Simulation summary

crystal  symmetry  system  theory  remark  result
trigonal Cr2NCl  P3m1  -  PET-OMat-S (machine-learned potential)  -  V/N 14.1 Å³ per atom
MgO  Fm-3m  neutral Mg vacancy, 54-atom cell, Mg-rich  DFT (PBE)  -  formation energy E_f 8.14 eV
monoclinic BiSb3SeTe5  Cm  neutral vacancy on the Sb sublattice (V_Sb) (site 3 of 3), 30-atom cell, from the pure elements  MACE-MPA-0 (machine-learned potential)  doubtful: it includes the strain energy of another functional's geometry  formation energy E_f 1.03 eV
WC-type NbN(11-20) slab  P-6m2  4.4 Å film  DFT (PBE)  -  density of states within about 0.2 eV of the Fermi energy 0.863 states/eV per atom
WMo2S3Se3  Cm  -  PET-OMat-S (machine-learned potential)  doubtful: it includes the strain energy of another functional's geometry  E_f -0.73 eV per atom
LiCuZr4Sb6  I-42m  -  DFT-LDA  doubtful  mixing energy relative to CuZr2Sb3 and LiZr2Sb3 in the P-4m2 structure 0.589 meV atom⁻¹
hexagonal HfWN2(11-20) slab  P-6m2  4.4 Å film  DFT-LDA  -  density of states within about 0.2 eV of the Fermi energy 0.765 states/eV per atom
Sr2Pt5Cd5  Amm2  -  DFT (PBE)  -  density of states within about 0.4 eV of the Fermi energy 0.411 states/eV per atom